Relaxed structures from a DFT study of interstitial Mn in B4C (Cm)

They can include metastable forms and reference structures, such as a clean host or a free molecule. Learned potentials proposed many of the starting structures, and made any amorphous part.

A periodic cell (B96C24Mn, charge +4, net moment 3 μB), relaxed in HSE06:
121
Lattice="-4.8622 0 8.8409 -8.7521 -5.594 -0.0004 8.7521 -5.594 0.0004" pbc="T T T"
B 0.866 -9.748 0.508
B -3.513 -6.962 0.509
B 0.87 -7.036 0.505
B 5.197 -6.921 0.514
B -3.552 -4.265 0.51
B 0.9 -4.166 0.494
B 5.242 -4.226 0.508
B 0.901 -1.431 0.495
B -2.008 -9.29 1.327
B -2.007 -7.498 1.323
B -6.353 -6.484 1.322
B 2.362 -6.495 1.324
B -6.391 -4.698 1.322
B 2.399 -4.707 1.32
B -2.1 -3.704 1.315
B -2.101 -1.891 1.316
B -0.578 -10.265 1.425
B -4.946 -7.486 1.42
B 3.783 -7.486 1.443
B -0.579 -6.518 1.422
B -0.543 -4.749 1.415
B -4.969 -3.699 1.444
B 3.806 -3.701 1.422
B -0.543 -0.844 1.423
B 0.939 -9.747 2.267
B -7.739 -6.991 2.289
B -3.435 -6.972 2.255
B 0.937 -7.036 2.263
B 5.277 -6.951 2.29
B -3.474 -4.236 2.286
B 1.006 -4.2 2.287
B 5.318 -4.217 2.255
Mn -0.557 -2.796 2.321
B -2.553 -8.391 2.776
B -6.923 -5.567 2.8
B 1.827 -5.621 2.799
B -4.341 -8.391 2.89
B -8.726 -5.56 2.921
B 0.024 -5.631 2.916
B -4.403 -2.797 2.927
B -2.626 -2.796 2.866
C 1.07 -8.39 3.087
C -3.308 -5.605 3.083
C 5.443 -5.584 3.087
C 1.105 -2.8 3.162
B -0.275 -8.391 3.576
B -4.649 -5.604 3.57
B 4.101 -5.581 3.571
C -1.619 -8.391 4.071
C -5.989 -5.585 4.082
C 2.76 -5.6 4.08
C -1.529 -2.797 4.105
B -6.711 -8.39 4.406
C -5.032 -8.387 4.394
B 1.93 -8.391 4.416
C -9.473 -5.568 4.383
B -2.453 -5.612 4.402
C -0.722 -5.618 4.379
B 6.3 -5.579 4.405
C -5.102 -2.795 4.406
B 0.096 -2.816 4.551
B -1.574 -9.743 4.934
B -1.571 -7.039 4.931
B 2.804 -6.959 4.945
B -5.921 -6.931 4.934
B 2.83 -4.255 4.933
B -5.946 -4.227 4.944
B -1.588 -4.187 4.926
B -1.581 -1.408 4.928
B -8.853 -6.489 5.713
B -0.054 -6.502 5.746
B -8.808 -4.686 5.748
B -0.105 -4.699 5.703
B -3.013 -10.281 5.844
B -4.437 -9.299 5.755
B -7.391 -7.494 5.809
B -4.436 -7.486 5.756
B 1.363 -7.482 5.843
B -3.011 -6.501 5.846
B -3.028 -4.686 5.84
B -7.39 -3.702 5.845
B -4.445 -3.697 5.764
B 1.363 -3.684 5.809
B -4.445 -1.899 5.762
B -3.025 -0.908 5.842
B -1.49 -9.765 6.683
B -5.871 -6.956 6.692
B -1.483 -7.013 6.679
B 2.874 -6.969 6.69
B -5.879 -4.215 6.689
B -1.512 -4.171 6.683
B 2.879 -4.232 6.69
B -1.511 -1.42 6.683
B -5.023 -8.391 7.208
B -9.371 -5.602 7.2
B -0.615 -5.581 7.196
B -5.003 -2.795 7.21
B -6.814 -8.39 7.32
B -11.166 -5.595 7.311
B -2.413 -5.592 7.308
B -6.802 -2.796 7.315
C -1.371 -8.386 7.506
C -5.746 -5.59 7.509
C 3.008 -5.594 7.51
C -1.355 -2.796 7.489
B -2.726 -8.392 7.966
B -7.094 -5.588 7.978
B 1.66 -5.598 7.981
B -2.704 -2.796 7.957
C -4.067 -8.393 8.484
C -8.434 -5.603 8.489
C 0.319 -5.583 8.489
C -4.041 -2.797 8.496
C -7.527 -8.39 8.801
B -0.514 -8.391 8.823
C -11.883 -5.588 8.802
B -4.856 -5.604 8.812
C -3.128 -5.6 8.799
B 3.895 -5.587 8.813
C -7.563 -2.797 8.79
B -0.5 -2.798 8.824

A periodic cell (B96C24Mn, charge +5, net moment 2 μB), relaxed in HSE06 with forces of up to 0.16 eV/Å left:
121
Lattice="-4.8622 0 8.8409 -8.7521 -5.594 -0.0004 8.7521 -5.594 0.0004" pbc="T T T"
B -4.375 -2.795 0
B 0.866 -9.727 0.517
B 0.865 -7.054 0.514
B 5.247 -6.955 0.53
B -3.453 -6.936 0.506
B 5.298 -4.254 0.509
B -3.507 -4.23 0.527
B 0.784 -4.215 0.456
B 0.789 -1.376 0.46
B -1.988 -9.281 1.343
B -1.985 -7.506 1.339
B -6.373 -6.367 1.325
B 2.382 -4.826 1.317
B -2.013 -3.695 1.343
Mn 2.099 -2.798 1.323
B -2.011 -1.901 1.343
B -0.574 -10.26 1.44
B -4.82 -7.476 1.44
B 3.821 -7.486 1.443
B 2.37 -6.551 1.359
B -0.574 -6.517 1.44
B -0.617 -4.71 1.429
B -6.379 -4.639 1.359
B -4.934 -3.694 1.442
B 3.93 -3.706 1.444
B -0.617 -0.878 1.432
B 0.933 -9.737 2.285
B 0.933 -7.041 2.282
B 5.325 -6.967 2.284
B -7.894 -6.947 2.317
B -3.387 -6.945 2.296
B -3.429 -4.218 2.281
B 0.856 -4.234 2.314
B 5.362 -4.24 2.298
B -2.518 -8.389 2.809
B 1.806 -5.635 2.818
B -6.947 -5.549 2.822
B -2.556 -2.796 2.796
B -0.013 -5.644 2.926
B -8.765 -5.539 2.928
B -4.351 -2.796 2.918
B -4.289 -8.388 2.957
C 1.069 -8.388 3.109
C -3.294 -5.585 3.106
C 5.457 -5.599 3.109
C 1.119 -2.793 3.072
B -0.295 -2.797 3.46
B -0.267 -8.389 3.619
B -4.636 -5.561 3.596
B 4.113 -5.628 3.595
C -1.611 -8.391 4.107
C -5.989 -5.59 4.08
C 2.761 -5.598 4.079
C -1.585 -2.796 4.081
B -6.79 -8.391 4.426
C -5.066 -8.394 4.398
B 1.944 -8.389 4.421
C -9.466 -5.588 4.405
B -2.434 -5.591 4.422
C -0.715 -5.6 4.404
C -5.085 -2.796 4.395
B -2.433 -0.005 4.423
B 2.811 -6.951 4.946
B -5.932 -6.943 4.936
B -5.942 -4.235 4.942
B -1.546 -4.155 4.935
B 2.821 -4.246 4.937
B -1.547 -1.439 4.936
B -1.567 -9.747 4.957
B -1.567 -7.037 4.956
B -4.432 -9.283 5.759
B -7.374 -7.489 5.848
B -4.431 -7.504 5.754
B -8.808 -6.48 5.763
B -0.063 -6.486 5.772
B -8.812 -4.71 5.771
B -0.052 -4.717 5.758
B -4.443 -3.687 5.753
B 1.374 -3.694 5.85
B -4.443 -1.91 5.753
B -2.998 -10.294 5.866
B 1.378 -7.493 5.866
B -2.999 -6.483 5.869
B -2.996 -4.684 5.861
B -7.378 -3.69 5.865
B -2.998 -0.905 5.864
B -1.485 -9.755 6.706
B -5.861 -6.963 6.685
B -1.486 -7.024 6.705
B 2.885 -6.957 6.7
B -5.867 -4.232 6.695
B -1.482 -4.17 6.696
B 2.892 -4.223 6.687
B -1.485 -1.421 6.696
B -4.985 -8.39 7.21
B -9.369 -5.59 7.23
B -0.616 -5.596 7.229
B -5.014 -2.799 7.198
B -6.769 -8.387 7.321
B -11.16 -5.583 7.334
B -2.406 -5.601 7.333
B -6.793 -2.798 7.346
C -1.342 -8.389 7.521
C -5.738 -5.6 7.504
C 3.016 -5.587 7.506
C -1.296 -2.796 7.517
B -2.698 -2.791 7.731
B -2.694 -8.392 7.968
B -7.09 -5.57 7.971
B 1.663 -5.615 7.97
C -4.035 -8.393 8.494
C -8.418 -5.585 8.507
C 0.334 -5.601 8.506
C -3.994 -2.793 8.474
B -4.909 -11.133 8.829
B -9.166 -8.392 8.801
C -7.47 -8.392 8.813
C -11.902 -5.552 8.807
B -4.909 -5.648 8.824
C -3.156 -5.635 8.8
C -7.513 -2.795 8.825

A periodic cell (B96C24Mn, charge +1, net moment 2 μB), relaxed in HSE06 with forces of up to 0.17 eV/Å left:
121
Lattice="-4.8622 0 8.8409 -8.7521 -5.594 -0.0004 8.7521 -5.594 0.0004" pbc="T T T"
B 0.868 -9.745 0.507
B 0.868 -7.037 0.507
B 5.243 -6.958 0.523
B -3.456 -6.943 0.508
B -3.511 -4.23 0.522
B 0.783 -4.173 0.489
B 5.294 -4.247 0.51
B 0.784 -1.418 0.492
B -1.976 -9.287 1.339
B -1.972 -7.5 1.335
B 2.371 -6.522 1.345
B -6.394 -6.405 1.31
B 2.364 -4.786 1.306
B -6.381 -4.669 1.343
B -2.015 -3.7 1.346
B -2.012 -1.9 1.343
B -0.569 -10.257 1.429
B -4.814 -7.485 1.44
B 3.806 -7.484 1.431
B -0.57 -6.519 1.431
B -0.611 -4.713 1.435
B -4.95 -3.697 1.433
B 3.936 -3.698 1.443
Mn 2.128 -2.796 1.374
B -0.615 -0.874 1.437
B 0.936 -9.75 2.273
B -3.383 -6.952 2.283
B 0.936 -7.029 2.272
B 5.314 -6.97 2.274
B -3.441 -4.216 2.273
B 0.876 -4.21 2.302
B 5.366 -4.233 2.284
B 0.872 -1.379 2.304
B -2.513 -8.39 2.799
B -6.944 -5.563 2.795
B 1.811 -5.622 2.793
B -2.567 -2.796 2.792
B -4.278 -8.388 2.935
B -8.754 -5.565 2.911
B -0.001 -5.618 2.91
B -4.359 -2.795 2.906
C 1.082 -8.389 3.094
C -3.291 -5.587 3.102
C 5.46 -5.599 3.104
C 1.058 -2.795 3.133
B -0.252 -8.39 3.594
B -4.635 -5.574 3.589
B 4.116 -5.613 3.591
B -0.296 -2.798 3.587
C -1.592 -8.391 4.093
C -5.986 -5.59 4.07
C 2.765 -5.594 4.071
C -1.628 -2.796 4.088
B -6.802 -8.391 4.441
C -5.066 -8.392 4.394
B 1.946 -8.39 4.416
C -9.461 -5.587 4.401
B -2.43 -5.591 4.429
C -0.71 -5.602 4.4
C -5.084 -2.797 4.393
B -2.429 -0.003 4.428
B -1.559 -9.752 4.949
B -5.932 -6.95 4.937
B -1.56 -7.03 4.949
B 2.815 -6.956 4.941
B -5.938 -4.229 4.94
B 2.819 -4.236 4.938
B -1.562 -4.158 4.951
B -1.563 -1.436 4.952
B -2.999 -10.276 5.849
B -4.425 -9.295 5.755
B -4.423 -7.493 5.751
B 1.37 -7.48 5.846
B -8.809 -6.496 5.765
B -0.056 -6.496 5.762
B -8.806 -4.697 5.759
B -0.053 -4.699 5.761
B -7.385 -3.702 5.848
B -4.43 -3.698 5.758
B -4.428 -1.901 5.754
B -7.375 -7.478 5.854
B -3.001 -6.5 5.852
B -3.002 -4.682 5.857
B 1.375 -3.702 5.858
B -3.006 -0.906 5.859
B -1.485 -9.764 6.691
B -5.855 -6.966 6.682
B -1.487 -7.016 6.691
B 2.886 -6.967 6.683
B -5.87 -4.217 6.682
B -1.485 -4.163 6.698
B 2.894 -4.218 6.683
B -1.489 -1.429 6.698
B -4.977 -8.39 7.197
B -9.368 -5.594 7.208
B -0.614 -5.593 7.207
B -5.001 -2.795 7.188
B -6.758 -8.388 7.317
B -11.165 -5.588 7.317
B -2.411 -5.596 7.317
B -6.79 -2.795 7.317
C -1.35 -8.39 7.513
C -5.736 -5.595 7.504
C 3.017 -5.589 7.504
C -1.337 -2.796 7.513
B -2.698 -8.391 7.97
B -7.085 -5.575 7.964
B 1.668 -5.612 7.964
B -2.635 -2.797 8.18
C -4.035 -8.391 8.491
C -8.414 -5.584 8.497
C 0.339 -5.603 8.497
C -4.08 -2.796 8.469
B -9.164 -8.393 8.796
C -7.463 -8.392 8.81
B -0.491 -8.391 8.837
C -11.908 -5.563 8.8
B -4.9 -5.616 8.838
C -3.155 -5.627 8.798
B 3.85 -5.572 8.839
C -7.516 -2.797 8.815

A periodic cell (B96C24Mn, charge +1, net moment 4 μB), relaxed in HSE06:
121
Lattice="-4.8622 0 8.8409 -8.7521 -5.594 -0.0004 8.7521 -5.594 0.0004" pbc="T T T"
B 0.865 -9.734 0.512
B 0.869 -7.047 0.51
B 5.245 -6.956 0.523
B -3.451 -6.946 0.502
B -3.505 -4.231 0.522
B 0.796 -4.203 0.503
B 5.303 -4.24 0.5
B 0.799 -1.391 0.503
B -1.974 -9.282 1.34
B -1.973 -7.501 1.339
B 2.369 -6.546 1.349
B -6.348 -6.363 1.316
B 2.404 -4.824 1.309
B -6.384 -4.642 1.348
B -2.008 -3.699 1.346
B -2.008 -1.896 1.344
B -0.573 -10.254 1.427
B 3.808 -7.492 1.429
B -4.827 -7.414 1.421
B -0.572 -6.526 1.426
B -0.608 -4.724 1.431
B 3.926 -3.769 1.421
B -4.944 -3.692 1.431
Mn 2.148 -2.797 1.408
B -0.607 -0.868 1.434
B 0.93 -9.74 2.273
B -3.385 -6.957 2.279
B 0.932 -7.039 2.271
B 5.314 -6.967 2.274
B -7.887 -6.946 2.3
B -3.437 -4.219 2.272
B 0.862 -4.238 2.298
B 5.366 -4.229 2.277
B -2.523 -8.39 2.795
B -6.948 -5.556 2.8
B 1.804 -5.628 2.798
B -2.567 -2.796 2.792
B -4.302 -8.39 2.913
B -8.751 -5.556 2.917
B 0 -5.632 2.915
B -4.358 -2.796 2.907
C 1.071 -8.389 3.103
C -3.292 -5.592 3.102
C 5.459 -5.593 3.103
C 1.041 -2.796 3.128
B -0.262 -8.39 3.607
B -4.638 -5.577 3.581
B 4.114 -5.609 3.583
B -0.312 -2.797 3.587
C -1.605 -8.391 4.096
C -5.987 -5.585 4.072
C 2.764 -5.599 4.072
C -1.639 -2.796 4.092
B -6.807 -8.39 4.435
C -5.068 -8.388 4.39
C -9.461 -5.58 4.404
B -2.428 -5.592 4.427
C -0.708 -5.604 4.403
B -6.807 -2.797 4.42
C -5.082 -2.795 4.397
B -2.429 -0.003 4.428
B -1.559 -7.029 4.949
B 2.815 -6.959 4.944
B -5.934 -6.949 4.934
B -5.934 -4.226 4.943
B 2.821 -4.236 4.932
B -1.564 -9.752 4.951
B -1.564 -4.159 4.954
B -1.562 -1.434 4.953
B -4.425 -9.292 5.753
B -7.379 -7.479 5.849
B -4.426 -7.49 5.752
B 1.368 -7.483 5.849
B -8.809 -6.492 5.764
B -3.002 -6.5 5.849
B -0.056 -6.495 5.766
B -8.81 -4.694 5.764
B -0.057 -4.697 5.763
B -7.384 -3.703 5.85
B -4.429 -3.695 5.764
B -4.429 -1.898 5.762
B -3.003 -10.281 5.85
B -3.005 -4.683 5.855
B 1.374 -3.706 5.85
B -3.004 -0.909 5.858
B -1.49 -9.766 6.696
B -5.861 -6.969 6.678
B -1.488 -7.015 6.694
B 2.884 -6.967 6.688
B -5.867 -4.218 6.686
B -1.488 -4.163 6.696
B 2.893 -4.217 6.676
B -1.486 -1.431 6.695
B -4.985 -8.39 7.193
B -9.369 -5.596 7.21
B -0.617 -5.591 7.21
B -5.002 -2.794 7.202
B -6.765 -8.391 7.313
B -11.165 -5.594 7.318
B -2.414 -5.596 7.317
B -6.792 -2.796 7.322
C -1.351 -8.39 7.517
C -5.731 -5.601 7.502
C 3.023 -5.584 7.502
C -1.337 -2.796 7.505
B -2.701 -8.391 7.968
B -7.08 -5.575 7.958
B 1.674 -5.611 7.959
B -2.63 -2.807 8.181
C -4.042 -8.391 8.483
C -8.408 -5.582 8.493
C 0.345 -5.604 8.493
C -4.069 -2.796 8.482
B -4.886 -11.157 8.828
B -9.18 -8.391 8.799
C -7.466 -8.388 8.808
C -11.907 -5.561 8.803
B -4.885 -5.626 8.826
C -3.155 -5.626 8.802
B -9.236 -2.797 8.836
C -7.512 -2.795 8.819

A periodic cell (B96C24Mn, charge -3, net moment 2 μB), relaxed in HSE06 with forces of up to 0.19 eV/Å left:
121
Lattice="-4.8622 0 8.8409 -8.7521 -5.594 -0.0004 8.7521 -5.594 0.0004" pbc="T T T"
C -2.701 -8.389 0.005
B 4.365 -8.392 0.011
B 4.159 -2.801 0.101
B 0.832 -9.738 0.515
B -3.477 -6.969 0.538
B 0.839 -7.041 0.515
B 5.238 -6.955 0.524
B -3.51 -4.233 0.524
B 0.808 -4.154 0.508
B 5.279 -4.221 0.54
B 0.81 -1.435 0.506
B -1.981 -9.276 1.339
B -1.982 -7.501 1.336
B -6.422 -6.344 1.346
B -2.014 -3.695 1.322
B -2.015 -1.899 1.319
B -0.603 -10.265 1.42
B 2.317 -6.569 1.363
B -0.601 -6.514 1.422
B 2.34 -4.842 1.351
B -0.605 -4.697 1.421
B -6.437 -4.619 1.359
B -0.606 -0.894 1.423
B 3.798 -7.489 1.45
B -4.954 -3.698 1.452
Mn 2.443 -2.8 1.462
B -4.876 -7.02 1.663
B 3.882 -4.159 1.663
B -3.31 -9.874 2.311
B 0.882 -9.739 2.274
B 0.885 -7.04 2.276
B 5.331 -6.95 2.279
B -3.314 -6.905 2.31
B -3.419 -4.236 2.279
B 0.9 -4.212 2.278
B 0.902 -1.378 2.275
B -2.529 -8.39 2.789
B 1.741 -5.649 2.827
B -7.011 -5.535 2.823
B -2.554 -2.796 2.781
B -4.376 -8.39 2.906
B -8.774 -5.568 2.915
B -0.021 -5.619 2.917
B -4.336 -2.797 2.906
C 1.058 -8.39 3.112
B -4.681 -5.859 3.053
C -3.212 -5.567 3.12
C 5.538 -5.618 3.12
B 4.068 -5.33 3.056
C 1.103 -2.794 3.106
B -0.248 -2.799 3.546
B -0.279 -8.392 3.594
C -5.916 -5.611 3.981
C 2.835 -5.576 3.985
C -1.611 -8.392 4.11
C -1.586 -2.796 4.076
B -6.789 -8.389 4.439
C -5.058 -8.389 4.422
C -9.47 -5.583 4.415
B -2.449 -5.571 4.45
C -0.716 -5.603 4.416
B -6.768 -2.797 4.399
C -5.05 -2.795 4.382
B -2.45 -0.024 4.448
B -5.921 -6.931 4.908
B 2.879 -6.919 4.882
B -5.871 -4.268 4.88
B 2.831 -4.254 4.91
B -1.566 -9.758 4.96
B -1.563 -7.023 4.957
B -1.547 -4.158 4.962
B -1.548 -1.436 4.961
B -4.408 -1.901 5.75
B -4.438 -9.296 5.771
B -7.378 -7.474 5.84
B -4.436 -7.49 5.769
B 1.409 -7.475 5.814
B -8.806 -6.485 5.769
B -0.045 -6.5 5.766
B -8.799 -4.69 5.763
B -0.051 -4.705 5.768
B -7.344 -3.71 5.815
B -4.408 -3.698 5.754
B 1.375 -3.71 5.84
B -3.007 -10.286 5.861
B -3.005 -6.494 5.864
B -2.992 -4.676 5.867
B -2.994 -0.915 5.869
B -1.489 -9.769 6.701
B -5.88 -6.963 6.679
B -1.486 -7.012 6.7
B 2.909 -6.967 6.659
B -5.844 -4.221 6.658
B -1.476 -4.154 6.711
B 2.87 -4.222 6.68
B -1.476 -1.439 6.71
B -5.022 -8.39 7.202
B -9.361 -5.594 7.215
B -0.607 -5.592 7.215
B -4.956 -2.796 7.19
B -6.827 -8.391 7.328
B -11.166 -5.596 7.329
B -2.411 -5.59 7.331
B -6.766 -2.797 7.29
C -1.375 -8.39 7.532
C -5.747 -5.59 7.503
C 3.001 -5.597 7.503
C -1.334 -2.795 7.49
B -2.728 -8.389 7.989
B -7.078 -5.602 8.024
B 1.673 -5.586 8.025
B -2.514 -2.794 8.39
C -4.075 -8.389 8.486
C -8.42 -5.586 8.505
C 0.333 -5.601 8.508
C -4.041 -2.795 8.484
C -11.925 -5.552 8.812
B -4.895 -5.603 8.836
C -3.167 -5.63 8.814
B 3.854 -5.585 8.834
C -7.514 -2.796 8.799

A periodic cell (B96C24Mn, charge +3, net moment 4 μB), relaxed in DD-RSH-CAM with forces of up to 0.13 eV/Å left:
121
Lattice="-4.8622 0 8.8409 -8.7521 -5.594 -0.0004 8.7521 -5.594 0.0004" pbc="T T T"
B 4.369 -2.808 0.001
B 2.548 -8.371 0.11
B 0.842 -9.787 0.527
B -3.51 -6.97 0.532
B 0.839 -7.018 0.527
B 5.269 -6.939 0.518
B -3.485 -4.269 0.517
B 0.862 -4.159 0.517
B 5.246 -4.237 0.532
B 0.866 -1.453 0.515
B -6.371 -6.514 1.334
B 2.331 -6.499 1.294
B -6.419 -4.716 1.297
B 2.382 -4.697 1.33
B -2.001 -3.715 1.342
B -1.999 -1.902 1.343
B -0.593 -10.294 1.434
B -2.007 -9.301 1.355
B -4.953 -7.493 1.429
B -2.008 -7.503 1.352
B 3.801 -7.507 1.391
B -0.593 -6.507 1.437
B -0.576 -4.694 1.432
B -4.954 -3.701 1.394
B 3.8 -3.713 1.431
B -0.575 -0.918 1.434
B 0.927 -9.778 2.276
B -3.442 -6.979 2.279
B 0.924 -7.023 2.275
B 5.32 -6.963 2.278
B -3.434 -4.243 2.275
B 0.949 -4.18 2.269
B 5.312 -4.227 2.278
B 0.951 -1.434 2.266
B -2.565 -8.399 2.803
B -6.93 -5.596 2.785
B 1.821 -5.612 2.787
B -2.586 -2.806 2.795
B -4.368 -8.401 2.905
B -8.73 -5.606 2.903
B 0.023 -5.602 2.904
B -4.378 -2.807 2.905
C 1.08 -8.4 3.08
C -3.306 -5.602 3.096
C 5.445 -5.603 3.097
C 1.065 -2.804 3.09
B -0.267 -8.401 3.558
B -4.651 -5.613 3.579
B 4.101 -5.593 3.58
B -0.287 -2.805 3.557
C -1.604 -8.4 4.09
C -5.997 -5.598 4.075
C 2.754 -5.609 4.074
C -1.63 -2.806 4.069
C -5.122 -8.401 4.379
C -9.445 -5.609 4.392
B -2.418 -5.595 4.402
C -0.694 -5.594 4.392
B -6.814 -2.807 4.411
C -5.09 -2.806 4.386
B 1.918 -2.807 4.413
B -2.417 -0.021 4.402
B -1.534 -9.77 4.937
B -1.53 -7.03 4.936
B 2.815 -6.968 4.936
B -5.994 -6.945 4.936
B 2.76 -4.262 4.935
B -5.936 -4.24 4.935
B -1.559 -4.16 4.938
B -1.555 -1.454 4.937
B -4.514 -9.351 5.71
B -4.515 -7.452 5.709
B -3.006 -10.348 5.822
B 1.38 -7.49 5.846
B -8.811 -6.516 5.761
B -3.004 -6.454 5.826
B -0.027 -6.487 5.754
B -8.78 -4.72 5.754
B -3 -4.674 5.849
B -0.059 -4.692 5.758
B -7.373 -3.715 5.848
B -4.43 -3.706 5.753
B -4.429 -1.911 5.751
B -7.403 -7.495 5.857
B 1.35 -3.71 5.859
B -3 -0.937 5.85
B -5.9 -6.963 6.704
B -1.392 -6.994 6.721
B 2.894 -6.979 6.683
B -10.149 -4.211 6.726
B -5.858 -4.227 6.681
B -1.486 -4.165 6.694
B 2.854 -4.243 6.703
B -1.486 -1.447 6.692
Mn -3.013 -8.402 6.796
B -9.35 -5.635 7.22
B -0.597 -5.57 7.22
B -4.979 -2.806 7.202
B -6.824 -8.401 7.347
B -5.061 -8.399 7.288
B -11.156 -5.626 7.336
B -2.403 -5.581 7.334
B -6.766 -2.806 7.317
C -5.735 -5.594 7.51
C 3.019 -5.612 7.509
C -1.353 -2.806 7.518
C -1.299 -8.395 7.578
B -7.077 -5.602 7.989
B 1.677 -5.604 7.99
B -2.7 -2.805 7.997
C -8.415 -5.616 8.507
C 0.339 -5.591 8.507
C -4.044 -2.806 8.495
C -3.973 -8.402 8.568
C -7.524 -8.4 8.831
C -11.9 -5.621 8.806
B -4.88 -5.591 8.83
C -3.15 -5.58 8.804
B -9.131 -2.808 8.828
C -7.454 -2.804 8.821
B -4.88 -0.024 8.83

A periodic cell (B96C24Mn, charge +2, net moment 5 μB), relaxed in DD-RSH-CAM with forces of up to 0.12 eV/Å left:
121
Lattice="-4.8622 0 8.8409 -8.7521 -5.594 -0.0004 8.7521 -5.594 0.0004" pbc="T T T"
B -4.371 -2.798 0
B 0.863 -9.723 0.516
B 0.867 -7.057 0.514
B 5.247 -6.954 0.529
B -3.441 -6.939 0.505
B -3.501 -4.232 0.528
B 0.814 -4.234 0.479
B 5.316 -4.248 0.503
B 0.82 -1.359 0.478
B -1.967 -9.28 1.34
B -1.969 -7.502 1.339
B -6.344 -6.333 1.329
B 2.407 -4.854 1.326
B -2.003 -3.697 1.35
B -2.004 -1.896 1.348
B -0.571 -10.251 1.429
B 3.813 -7.495 1.437
B -4.815 -7.382 1.427
B 2.37 -6.567 1.36
B -0.57 -6.53 1.429
B -0.604 -4.719 1.423
B -6.383 -4.621 1.357
B 3.941 -3.804 1.427
B -4.937 -3.692 1.438
Mn 2.162 -2.797 1.379
B -0.601 -0.874 1.425
B -3.374 -9.831 2.28
B 0.926 -9.735 2.281
B -3.377 -6.951 2.283
B 0.928 -7.045 2.279
B 5.319 -6.965 2.281
B -7.88 -6.936 2.302
B -3.43 -4.22 2.279
B 0.867 -4.25 2.304
B -2.526 -8.39 2.797
B 1.806 -5.637 2.807
B -6.945 -5.546 2.807
B -2.563 -2.795 2.799
B -4.31 -8.392 2.914
B -8.756 -5.557 2.919
B -0.006 -5.632 2.919
B -4.355 -2.797 2.915
C 1.066 -8.39 3.115
C -3.29 -5.591 3.108
C 5.462 -5.595 3.109
C 1.035 -2.796 3.121
B -0.269 -8.39 3.613
B -4.637 -5.574 3.588
B 4.114 -5.612 3.588
B -0.314 -2.796 3.592
C -1.613 -8.39 4.098
C -5.988 -5.584 4.076
C 2.763 -5.601 4.075
C -1.639 -2.796 4.102
B -6.811 -8.391 4.431
C -5.075 -8.388 4.385
B -11.183 -5.595 4.43
C -9.465 -5.58 4.406
B -2.43 -5.594 4.429
C -0.712 -5.603 4.406
B -6.804 -2.798 4.423
C -5.079 -2.795 4.401
B 2.812 -6.956 4.948
B -5.94 -6.947 4.934
B -5.936 -4.231 4.946
B 2.816 -4.238 4.932
B -1.57 -9.748 4.958
B -1.565 -7.033 4.955
B -1.565 -4.162 4.953
B -1.562 -1.431 4.952
B -4.43 -9.291 5.752
B -7.384 -7.48 5.849
B -4.431 -7.491 5.751
B -8.806 -6.491 5.763
B -0.057 -6.496 5.772
B -8.811 -4.692 5.77
B -0.054 -4.697 5.763
B -4.436 -3.697 5.766
B -4.437 -1.897 5.764
B -3.009 -10.276 5.858
B 1.368 -7.482 5.854
B -3.007 -6.505 5.858
B -3.009 -4.685 5.862
B -7.383 -3.706 5.855
B 1.37 -3.707 5.85
B -3.008 -0.908 5.865
B -1.489 -9.758 6.702
B -5.865 -6.969 6.679
B -1.487 -7.022 6.699
B 2.883 -6.962 6.694
B -5.867 -4.224 6.692
B -1.488 -4.176 6.699
B 2.89 -4.217 6.676
B -1.485 -1.416 6.697
B -4.989 -8.39 7.195
B -9.368 -5.59 7.22
B -0.616 -5.595 7.22
B -5.015 -2.795 7.205
B -6.771 -8.392 7.315
B -11.164 -5.579 7.331
B -2.413 -5.611 7.33
B -6.799 -2.798 7.333
C -1.349 -8.39 7.525
C -5.729 -5.604 7.501
C 3.024 -5.582 7.502
C -1.324 -2.796 7.527
B -2.725 -2.797 7.773
B -2.702 -8.39 7.973
B -7.079 -5.574 7.958
B 1.674 -5.611 7.958
C -4.046 -8.39 8.482
C -8.407 -5.581 8.496
C 0.346 -5.605 8.495
C -4.023 -2.796 8.47
B -4.89 -11.145 8.826
B -9.188 -8.392 8.829
C -7.477 -8.388 8.806
B -4.89 -5.639 8.824
C -3.147 -5.637 8.809
C -11.899 -5.546 8.809
C -7.51 -2.795 8.825
